Calculated properties

At the r²SCAN+rVV10 level, a slab model of the orthorhombic Pca21 HfO2 (100) surface (free-standing, 4 cation layers) (polar c axis, coverage of 2 H2O per 25 Å² on each face) (remark: this method missed its lab check) shows a surface energy γ (mean of both faces, relative to the crystal and free H2O at 0 K) of -0.05 J m⁻² and an adsorption energy per H2O relative to the bare film (negative if favorable) of -1.567 eV.